Simulation summary

## lutetium niobate (LuNbO₄) in P4̄m2
DFT (PBEsol) results
lowest optical phonon frequency at Γ (imaginary shown as negative): -171.8 cm-1
mean clamped-ion dielectric constant: 6.591
isotropically averaged refractive index n(λ → ∞): 2.567
birefringence Δn (ne − no): -0.403

## SrIn₂As₂ in P6₃/mmc, uniaxially strained by -2.4% along [112̄0]
MACE-MPA-0 (machine-learned potential) results
lowest optical phonon frequency at Γ (imaginary shown as negative): 30.83 cm-1

## HfVO₄ in I4₁md
MACE-MPA-0 (machine-learned potential) results
lowest optical phonon frequency at Γ (imaginary shown as negative): 89.53 cm-1

## sodium lanthanum titanate (NaLaTi₂O₆) in P4/mmm
MACE-MPA-0+D3(BJ) (machine-learned potential) results
lowest optical phonon frequency at Γ (imaginary shown as negative): 56.54 cm-1

## Ge2SSe, sheet
DFT (PBEsol) results
lowest optical phonon frequency at Γ (imaginary shown as negative): 74.09 cm-1

## 1T-niobium disulphide
PBE+D3(BJ) results
lowest optical phonon frequency at Γ (imaginary shown as negative): 232.1 cm-1

## ε-dititanium nitride in P4₂/mnm, uniaxially strained by -3% along [100]
GFN1-xTB (tight binding) results
lowest optical phonon frequency at Γ (imaginary shown as negative): 137.9 cm-1

## hafnium titanate (HfTiO₄) in I4̄m2, +1.6% biaxial strain parallel to (001)
DFT (LDA) results
lowest optical phonon frequency at Γ (imaginary shown as negative): -138.2 cm-1

## cadmium(II) bromide (CdBr₂), freestanding sheet, +1.5% in-plane biaxial strain
DFT (PBE) results
lowest optical phonon frequency at Γ (imaginary shown as negative): 67.32 cm-1

## In₂AlAs₃ in P3m1
DFT (r2SCAN) results
lowest optical phonon frequency at Γ (imaginary shown as negative): 31.12 cm-1

## Pb₃Zr₂Se₇ in I4/mmm
SevenNet-0 (machine-learned potential) results
lowest optical phonon frequency at Γ (imaginary shown as negative): -67.57 cm-1

## L12 Pt₃Al, using the Pt₃Ni cell parameters
DFT (PBE) results
lowest optical phonon frequency at Γ (imaginary shown as negative): 103.7 cm-1

## GaAlN2 in P3m1
DFT (r2SCAN) results
lowest optical phonon frequency at Γ (imaginary shown as negative): 190.6 cm-1

## stannic oxide (SnO₂) in P3₂21
DFT (PBEsol) results
lowest optical phonon frequency at Γ (imaginary shown as negative): 96.29 cm-1
mean clamped-ion dielectric constant: 3.970
isotropically averaged refractive index n(λ → ∞): 1.993
measured: SnO2 (P42/mnm): refractive index 2.1; SnO2 (rutile, P42/mnm): electronic permittivity 3.92 (low temperature)

## SnGe₂S₃ in P4/mmm
MACE-MPA-0 (machine-learned potential) results
lowest optical phonon frequency at Γ (imaginary shown as negative): -121.7 cm-1

## InGaO3 in R-3
DFT (PBE) results
lowest optical phonon frequency at Γ (imaginary shown as negative): 124.5 cm-1

## Ti₄GeSi in P6̄m2
MACE-MPA-0 (machine-learned potential) results
lowest optical phonon frequency at Γ (imaginary shown as negative): 114.5 cm-1

## lithium bromide (LiBr) in P6₃mc, using the LiCl cell parameters
PET-MAD-S 1.6 (machine-learned potential) results
lowest optical phonon frequency at Γ (imaginary shown as negative): 31.61 cm-1

## NaNbS2 in P63/mmc
DFT (PBE) results
lowest optical phonon frequency at Γ (imaginary shown as negative): 51.90 cm-1

## Mg3P2 in Pn-3m, +1.5% biaxial strain in the (111) plane, other dimensions held
SevenNet-0 (machine-learned potential) results
lowest optical phonon frequency at Γ (imaginary shown as negative): 78.35 cm-1

## MgYAuPb in F4̄3m
PET-OMat-S (machine-learned potential) results
lowest optical phonon frequency at Γ (imaginary shown as negative): 56.38 cm-1

## Nb4Pd3P8 in P-4m2
PET-OMat-S (machine-learned potential) results
lowest optical phonon frequency at Γ (imaginary shown as negative): -126.2 cm-1

## sulvanite Cu₃VS₄ in P4̄3m
DFT (PBEsol) results
lowest optical phonon frequency at Γ (imaginary shown as negative): 91.85 cm-1
mean clamped-ion dielectric constant: 7.484
isotropically averaged refractive index n(λ → ∞): 2.736
birefringence Δn (ne − no): 0.000

## TiGe₂O₆ in C222
SevenNet-0 (machine-learned potential) results
lowest optical phonon frequency at Γ (imaginary shown as negative): -66.82 cm-1

## Pb3WS6 in Fm-3m
PET-MAD-S 1.6 (machine-learned potential) results
lowest optical phonon frequency at Γ (imaginary shown as negative): -179.0 cm-1

## Hf₂TiCN₂ in I4mm
MACE-MPA-0 (machine-learned potential) results
lowest optical phonon frequency at Γ (imaginary shown as negative): 118.5 cm-1

## gallium(II) sulfide (GaS), freestanding sheet, using the GaSe cell parameters
DFT (PBEsol) results
lowest optical phonon frequency at Γ (imaginary shown as negative): 67.69 cm-1

## BeCd₂HgTe₄ in Pmm2
DFT (PBEsol) results
lowest optical phonon frequency at Γ (imaginary shown as negative): 24.11 cm-1

## WC-type TaC in P-6m2
BLYP results
lowest optical phonon frequency at Γ (imaginary shown as negative): 436.5 cm-1

## CdHg₃Te₄ in P4̄m2
Stillinger-Weber (force field) results
lowest optical phonon frequency at Γ (imaginary shown as negative): 37.24 cm-1

## Ni₃HgO₄ in Pm3̄n
PET-OMat-S (machine-learned potential) results
lowest optical phonon frequency at Γ (imaginary shown as negative): 41.99 cm-1

## ZnGa₆SiN₈ in P4̄2m
DFT (PBEsol) results
lowest optical phonon frequency at Γ (imaginary shown as negative): 141.4 cm-1